Calculated properties

ordered Hf₀.₅Zr₀.₅ (P6̄m2), +1.5% equibiaxial strain in (0001) by DFT (PBEsol) → softest optical mode frequency at q = 0 (negative if unstable) 83.68 cm^-1
ordered Sn₀.₅Ge₀.₅S (P1) by vdW-DF-C09 → atomic volume 22.1 A^3/atom
ilmenite-type MnNiO₃, -0.8% equibiaxial strain in (0001) by PBE+rVV10L+U → magnetic moment per atom 0.20 μ_B/atom [expt.: unstrained MnNiO3 (R-3): saturation moment per atom 0.088 μB (298 K, room temperature, not ground state)]
GeGaSbTe4, sheet by DFT (LDA) (remark: doubtful) → CBM depth below vacuum 5.21 eV
Sn2AlTaO6 (P4/mmm) by DFT (PBEsol) (remark: without LO-TO splitting) → highest-frequency Γ mode without LO–TO splitting 749 cm^-1
MgSn2O3 (P4/nmm) by rev-vdW-DF2 → atomic volume 17.6 A^3/atom
MgCdZnO3 (Cm) by PBEsol+U → calculated band gap 1.12 eV
ordered BiSbSe₀.₅Te₂.₅ (R3m) by MACE-MPA-0+D3(BJ) (machine-learned potential) → bulk modulus K 38 GPa
RbMnO2 (P1) by DFT (r2SCAN) → largest local magnetic moment (spin contribution) 3.670 Bohr magnetons
MoSSe, sheet, +2% uniaxial strain in its plane, at right angles to a shortest lattice vector, other dimensions held by DFT (PBEsol) (remark: doubtful) → CBM depth below vacuum 4.51 eV
ordered Hf₀.₅Ti₀.₅O₂ (Cm), +3% equibiaxial strain in (010) by DFT (r2SCAN) → a 13.12 Å, b lattice parameter 3.774 Å, c lattice constant 6.949 Å, crystallographic density Dx 5.866 g/cm3, average nearest-neighbor distance ⟨dNN⟩ 1.913 Å, shortest O nearest-neighbour distance 1.749 Å [expt.: unstrained Hf0.5Ti0.5O2 (Pbcn): density 7.21 g/cm³]
ordered Sr₀.₅Ca₀.₅MnBi₂ (P4mm), +1.2% [100] uniaxial strain by DFT (PBEsol) (remark: not the ground state) → magnetic moment per atom 0.97 μ_B/atom